Computed values

## Ni$_3$In$_2$S$_2$ (R$\bar{3}$m), r2SCAN-relaxed structure
LAK + Boltzmann transport with a constant relaxation time results
remark: the same calculation in r2SCAN missed its lab check on Hall coefficients for a constant mean free path; so anisotropic that a polycrystal's value can lie far from the mean
weak-field ordinary Hall coefficient at 295 K with the magnetic field along the a axis: -1.36 ×10⁻¹⁰ m³/C
295 K low-field ordinary Hall coefficient (B along c, electrons negative, holes positive): 3.48 ×10⁻¹⁰ m³/C
295 K ordinary Hall coeff. (low field, avg. over directions, − for electrons, + for holes): 0.253 ×10⁻¹⁰ m³/C

## shandite-type Rh$_3$Pb$_2$S$_2$, r2SCAN-relaxed structure
LAK + Boltzmann transport with a constant mean free path results
remark: the same calculation in r2SCAN missed its lab check
weak-field ordinary Hall coefficient at 295 K with the magnetic field along the a axis: -5.81 ×10⁻¹⁰ m³/C
295 K low-field ordinary Hall coefficient (B along c, electrons negative, holes positive): -2.44 ×10⁻¹⁰ m³/C
295 K ordinary Hall coeff. (low field, avg. over directions, − for electrons, + for holes): -4.69 ×10⁻¹⁰ m³/C

## Cu3Au-type VIr$_3$, r2SCAN-relaxed structure
r2SCAN+SOC + Boltzmann transport with a constant relaxation time results
remark: the same calculation in r2SCAN missed its lab check on Hall coefficients for a constant mean free path
weak-field ordinary Hall coefficient at 295 K: 3.25 ×10⁻¹⁰ m³/C

## PdGa (P2$_1$3), r2SCAN-relaxed structure
LAK + Boltzmann transport with a constant mean free path results
remark: the same calculation in r2SCAN missed its lab check
weak-field ordinary Hall coefficient at 295 K: 5.78 ×10⁻¹⁰ m³/C